Computed values

Task: estimate the r2SCAN+rVV10 and r2SCAN result for CuAu-ordered copper indium ditelluride.
Answer: maximum longitudinal piezoelectric coefficient e_33* 0.05 C/m², highest longitudinal piezoelectric charge constant d 0.8 pC/N, largest shear piezoelectric strain coefficient 1.6 pC/N, hydrostatic piezoelectric strain coefficient (magnitude) 0.0 pC/N, maximum longitudinal piezoelectric voltage coefficient 6.7 mV m/N and maximum thickness-mode electromechanical coupling coefficient k_t² 0.0 %

Q: What does r2SCAN meta-GGA give for niobium molybdenum oxide (Nb2MoO8) (space group P1, No. 1)?
A: The maximum longitudinal piezoelectric coefficient e_33* is 1.11 C/m², the highest longitudinal piezoelectric charge constant d is 6.6 pC/N, the largest shear piezoelectric strain coefficient is 12.1 pC/N, the hydrostatic piezoelectric strain coefficient (magnitude) is 3.6 pC/N, the maximum longitudinal piezoelectric voltage coefficient is 63.6 mV m/N and the maximum thickness-mode electromechanical coupling coefficient k_t² is 5.5 %.

Q: What does r2SCAN meta-GGA give for alpha-tellurium(IV) oxide?
A: The maximum longitudinal piezoelectric coefficient e_33* is 0.00 C/m², the highest longitudinal piezoelectric charge constant d is 0.0 pC/N, the largest shear piezoelectric strain coefficient is 9.3 pC/N, the hydrostatic piezoelectric strain coefficient (magnitude) is 0.0 pC/N, the maximum longitudinal piezoelectric voltage coefficient is 0.0 mV m/N and the maximum thickness-mode electromechanical coupling coefficient k_t² is 0.0 %.

Task: estimate the r2SCAN meta-GGA result for cubic sodium tetraselenophosphate (space group I-43m, No. 217).
Answer: maximum longitudinal piezoelectric coefficient e_33* 0.98 C/m², hydrostatic piezoelectric strain coefficient (magnitude) 0.0 pC/N, maximum longitudinal piezoelectric voltage coefficient 447 mV m/N, maximum thickness-mode electromechanical coupling coefficient k_t² 25.5 %, max. thickness-shear k² 66.1 % and max. e31,f (clamped film) 1.53 C/m²

Q: What does r2SCAN meta-GGA give for cobalt arsenide sulfide (CoAsS) (space group Pca2_1, No. 29)?
A: The maximum longitudinal piezoelectric coefficient e_33* is 0.12 C/m², the highest longitudinal piezoelectric charge constant d is 0.5 pC/N, the largest shear piezoelectric strain coefficient is 1.1 pC/N, the hydrostatic piezoelectric strain coefficient (magnitude) is 0.2 pC/N, the maximum longitudinal piezoelectric voltage coefficient is 2.5 mV m/N and the maximum thickness-mode electromechanical coupling coefficient k_t² is 0.0 %.

Q: What does r2SCAN+rVV10 and r2SCAN give for BaAu2GeSe3S (space group P1, No. 1)?
A: The maximum longitudinal piezoelectric coefficient e_33* is 0.21 C/m², the highest longitudinal piezoelectric charge constant d is 11.8 pC/N, the hydrostatic piezoelectric strain coefficient (magnitude) is 3.2 pC/N, the maximum longitudinal piezoelectric voltage coefficient is 86.4 mV m/N, the maximum thickness-mode electromechanical coupling coefficient k_t² is 0.7 % and the max. e31,f (clamped film) is 0.36 C/m².

Task: estimate the r2SCAN meta-GGA result for SrBPO5 (space group P3121).
Answer: maximum longitudinal piezoelectric coefficient e_33* 0.21 C/m², highest longitudinal piezoelectric charge constant d 1.9 pC/N, largest shear piezoelectric strain coefficient 4.0 pC/N, hydrostatic piezoelectric strain coefficient (magnitude) 0.0 pC/N, maximum longitudinal piezoelectric voltage coefficient 27.6 mV m/N and maximum thickness-mode electromechanical coupling coefficient k_t² 0.4 %

Task: estimate the r2SCAN meta-GGA result for Ca2SiB2O7 (space group P-421m).
Answer: maximum longitudinal piezoelectric coefficient e_33* 0.18 C/m², highest longitudinal piezoelectric charge constant d 1.0 pC/N, largest shear piezoelectric strain coefficient 2.0 pC/N, hydrostatic piezoelectric strain coefficient (magnitude) 0.0 pC/N, maximum longitudinal piezoelectric voltage coefficient 13.2 mV m/N and maximum thickness-mode electromechanical coupling coefficient k_t² 0.2 %

Task: estimate the r2SCAN meta-GGA result for Na10SrSn12 intermetallic (space group I-43m, No. 217).
Answer: maximum longitudinal piezoelectric coefficient e_33* 0.19 C/m², highest longitudinal piezoelectric charge constant d 5.7 pC/N, largest shear piezoelectric strain coefficient 10.0 pC/N, hydrostatic piezoelectric strain coefficient (magnitude) 0.0 pC/N, maximum longitudinal piezoelectric voltage coefficient 36.9 mV m/N and maximum thickness-mode electromechanical coupling coefficient k_t² 0.5 %

Q: What does r2SCAN meta-GGA give for gallium aluminum nitride (Ga3AlN4) (space group Cm, No. 8)?
A: The maximum longitudinal piezoelectric coefficient e_33* is 0.88 C/m², the highest longitudinal piezoelectric charge constant d is 2.9 pC/N, the largest shear piezoelectric strain coefficient is 4.1 pC/N, the hydrostatic piezoelectric strain coefficient (magnitude) is 0.0 pC/N, the maximum longitudinal piezoelectric voltage coefficient is 31.0 mV m/N and the maximum thickness-mode electromechanical coupling coefficient k_t² is 2.1 %.

Task: estimate the r2SCAN meta-GGA result for IrPSe (space group Pca2_1, No. 29).
Answer: maximum longitudinal piezoelectric coefficient e_33* 0.16 C/m², highest longitudinal piezoelectric charge constant d 0.6 pC/N, largest shear piezoelectric strain coefficient 1.1 pC/N, hydrostatic piezoelectric strain coefficient (magnitude) 0.2 pC/N, maximum longitudinal piezoelectric voltage coefficient 4.0 mV m/N and maximum thickness-mode electromechanical coupling coefficient k_t² 0.0 %

Task: estimate the r2SCAN+rVV10 and r2SCAN result for Ag2SiTe2Se (space group Cmc2_1, No. 36).
Answer: maximum longitudinal piezoelectric coefficient e_33* 0.19 C/m², highest longitudinal piezoelectric charge constant d 3.8 pC/N, largest shear piezoelectric strain coefficient 9.0 pC/N, hydrostatic piezoelectric strain coefficient (magnitude) 2.4 pC/N, maximum longitudinal piezoelectric voltage coefficient 34.7 mV m/N and maximum thickness-mode electromechanical coupling coefficient k_t² 0.4 %

Task: estimate the r2SCAN meta-GGA result for zirconium titanate (ZrTiO4) (space group P1, No. 1).
Answer: maximum longitudinal piezoelectric coefficient e_33* 1.00 C/m², highest longitudinal piezoelectric charge constant d 5.1 pC/N, largest shear piezoelectric strain coefficient 12.8 pC/N, hydrostatic piezoelectric strain coefficient (magnitude) 3.2 pC/N, maximum longitudinal piezoelectric voltage coefficient 19.7 mV m/N and maximum thickness-mode electromechanical coupling coefficient k_t² 1.1 %

Q: What does r2SCAN meta-GGA give for ferroelectric monopotassium phosphate?
A: The maximum longitudinal piezoelectric coefficient e_33* is 0.08 C/m², the highest longitudinal piezoelectric charge constant d is 2.1 pC/N, the largest shear piezoelectric strain coefficient is 3.0 pC/N, the hydrostatic piezoelectric strain coefficient (magnitude) is 1.2 pC/N, the maximum longitudinal piezoelectric voltage coefficient is 51.8 mV m/N and the maximum thickness-mode electromechanical coupling coefficient k_t² is 0.2 %.

Task: estimate the r2SCAN+U and HSE06 result for bismuth nickel tantalum oxide (BiNiTaO6) (space group P4_2nm, No. 102).
Answer: maximum longitudinal piezoelectric coefficient e_33* 0.83 C/m², highest longitudinal piezoelectric charge constant d 4.6 pC/N, largest shear piezoelectric strain coefficient 10.3 pC/N, hydrostatic piezoelectric strain coefficient (magnitude) 3.0 pC/N, maximum longitudinal piezoelectric voltage coefficient 22.4 mV m/N and maximum thickness-mode electromechanical coupling coefficient k_t² 1.3 %

Task: estimate the r2SCAN meta-GGA result for lithium niobate-type magnesium titanium trioxide.
Answer: maximum longitudinal piezoelectric coefficient e_33* 2.87 C/m², highest longitudinal piezoelectric charge constant d 18.7 pC/N, largest shear piezoelectric strain coefficient 37.4 pC/N, hydrostatic piezoelectric strain coefficient (magnitude) 6.7 pC/N, maximum longitudinal piezoelectric voltage coefficient 73.5 mV m/N and maximum thickness-mode electromechanical coupling coefficient k_t² 14.6 %

Q: What does r2SCAN meta-GGA give for YNbIr2Sb2 (space group Pmn21)?
A: The maximum longitudinal piezoelectric coefficient e_33* is 0.32 C/m², the highest longitudinal piezoelectric charge constant d is 1.7 pC/N, the largest shear piezoelectric strain coefficient is 2.8 pC/N, the hydrostatic piezoelectric strain coefficient (magnitude) is 1.3 pC/N, the maximum longitudinal piezoelectric voltage coefficient is 8.4 mV m/N and the maximum thickness-mode electromechanical coupling coefficient k_t² is 0.2 %.

Q: What does r2SCAN meta-GGA give for SrTiTeO6 (space group P312, No. 149)?
A: The maximum longitudinal piezoelectric coefficient e_33* is 0.01 C/m², the highest longitudinal piezoelectric charge constant d is 0.2 pC/N, the largest shear piezoelectric strain coefficient is 1.3 pC/N, the hydrostatic piezoelectric strain coefficient (magnitude) is 0.0 pC/N, the maximum longitudinal piezoelectric voltage coefficient is 1.2 mV m/N and the maximum thickness-mode electromechanical coupling coefficient k_t² is 0.0 %.

Task: estimate the r2SCAN meta-GGA result for Zn3Se2S (space group Cc, No. 9).
Answer: maximum longitudinal piezoelectric coefficient e_33* 0.05 C/m², highest longitudinal piezoelectric charge constant d 0.5 pC/N, largest shear piezoelectric strain coefficient 1.0 pC/N, hydrostatic piezoelectric strain coefficient (magnitude) 0.0 pC/N, maximum longitudinal piezoelectric voltage coefficient 6.6 mV m/N and maximum thickness-mode electromechanical coupling coefficient k_t² 0.0 %

Q: What does r2SCAN+U and HSE06 give for LiFeSe4O10 (space group Pnc2, No. 30)?
A: The maximum longitudinal piezoelectric coefficient e_33* is 0.10 C/m², the highest longitudinal piezoelectric charge constant d is 1.1 pC/N, the largest shear piezoelectric strain coefficient is 2.0 pC/N, the hydrostatic piezoelectric strain coefficient (magnitude) is 2.6 pC/N, the maximum longitudinal piezoelectric voltage coefficient is 10.9 mV m/N and the maximum thickness-mode electromechanical coupling coefficient k_t² is 0.1 %.

Q: What does r2SCAN meta-GGA give for GeNb2O6 (space group R3, No. 146)?
A: The maximum longitudinal piezoelectric coefficient e_33* is 0.82 C/m², the highest longitudinal piezoelectric charge constant d is 9.0 pC/N, the largest shear piezoelectric strain coefficient is 17.4 pC/N, the hydrostatic piezoelectric strain coefficient (magnitude) is 0.4 pC/N, the maximum longitudinal piezoelectric voltage coefficient is 20.9 mV m/N and the maximum thickness-mode electromechanical coupling coefficient k_t² is 1.1 %.

Q: What does r2SCAN+rVV10 and r2SCAN give for ZnInGaTe2Se2 (space group C2, No. 5)?
A: The maximum longitudinal piezoelectric coefficient e_33* is 0.20 C/m², the highest longitudinal piezoelectric charge constant d is 3.5 pC/N, the largest shear piezoelectric strain coefficient is 6.6 pC/N, the hydrostatic piezoelectric strain coefficient (magnitude) is 0.2 pC/N, the maximum longitudinal piezoelectric voltage coefficient is 36.6 mV m/N and the maximum thickness-mode electromechanical coupling coefficient k_t² is 0.5 %.

Q: What does r2SCAN meta-GGA give for magnesium hafnium tin oxide (Mg2HfSnO6) (space group R3, No. 146)?
A: The maximum longitudinal piezoelectric coefficient e_33* is 0.47 C/m², the highest longitudinal piezoelectric charge constant d is 1.6 pC/N, the largest shear piezoelectric strain coefficient is 3.8 pC/N, the hydrostatic piezoelectric strain coefficient (magnitude) is 2.9 pC/N, the maximum longitudinal piezoelectric voltage coefficient is 13.9 mV m/N and the maximum thickness-mode electromechanical coupling coefficient k_t² is 0.6 %.

Q: What does r2SCAN meta-GGA give for MgSc2HfO6 (space group R3)?
A: The maximum longitudinal piezoelectric coefficient e_33* is 0.27 C/m², the highest longitudinal piezoelectric charge constant d is 0.9 pC/N, the largest shear piezoelectric strain coefficient is 2.5 pC/N, the hydrostatic piezoelectric strain coefficient (magnitude) is 1.2 pC/N, the maximum longitudinal piezoelectric voltage coefficient is 6.3 mV m/N and the maximum thickness-mode electromechanical coupling coefficient k_t² is 0.2 %.